Calculated properties

Pb3S2Se in C2/c, (010) surface, 12.7 Å film | LDA | electron affinity (EA): 3.72 eV